First-principles data

compound; method; result
F-43m GaP(110) on Pnma Sb2S3(100); r²SCAN+rVV10; "ideal work of separation (W_sep) 0.35 J m-2; minimum distance across the interface d_min 2.47 Å; interfacial dipole 0.73 eV"
Bi(0001) on BaAl2O4(0001); r²SCAN+rVV10; "minimum distance across the interface d_min 2.93 Å; interfacial dipole -0.12 eV"